Measurements on Li3O4P (phase not stated) find a formation enthalpy of -2095.8 kJ/mol (298.15 K). When Li3O4P (space group I-42m) is calculated with SCAN+rVV10, the formation energy is -2.69 eV/atom.
When Mg3BeSe4 (space group P-43m) is calculated with DFT-LDA, the formation energy is -1.09 eV/atom.
We ran DFT (PBEsol) on AuB2Ti2 (space group Cmmm) and found that its formation energy is -0.82 eV/atom.
We ran DFT (PBEsol) on GeLiNO (space group R3m) and found that its formation energy is -1.22 eV/atom.
When Ba2MgO6Te (space group Fm-3m) is calculated with rSCAN (remark: doubtful: it includes the strain energy of another functional's geometry), the formation energy is -2.59 eV/atom.
We ran SCAN+rVV10 on Pd2AlSn3 (space group Pn-3m) (remark: doubtful: it includes the strain energy of another functional's geometry) and found that its formation energy is -0.46 eV/atom.
When AgBSe2 (space group I-42d) is calculated with PBEsol+D3(BJ), the formation energy is -0.03 eV/atom.
When ordered Ga1.5Al0.5NAs (space group Cm) is calculated with DFT (r2SCAN), the formation energy is -0.37 eV/atom.
When Al2MgPt2Y (space group P-3m1) is calculated with rev-vdW-DF2 (remark: doubtful: it includes the strain energy of another functional's geometry), the formation energy is -0.96 eV/atom.
We ran DFT (r2SCAN) on Pb3SeSnTe3 (space group R3m) (remark: doubtful: it includes the strain energy of another functional's geometry) and found that its formation energy is -0.48 eV/atom.
When GaH4Na (space group F-43m) is calculated with hybrid DFT (HSE06), the formation energy is -0.06 eV/atom.
We ran DFT (r2SCAN) on Al2As4SnZn (space group I-42m) and found that its formation energy is -0.44 eV/atom.
When La3LuAu4O4 (space group I4mm) is calculated with optPBE-vdW, the formation energy is -2.40 eV/atom.
We ran DFT (PBEsol) on Al2CuPd (space group Fm-3m) and found that its formation energy is -0.56 eV/atom.
When As2Ba2Ca2O (space group I4/mmm) is calculated with DFT (r2SCAN), the formation energy is -1.98 eV/atom.
We ran SevenNet-0 (machine-learned potential) on Y2ZnGeO6 (space group R3) and found that its formation energy is -2.56 eV/atom.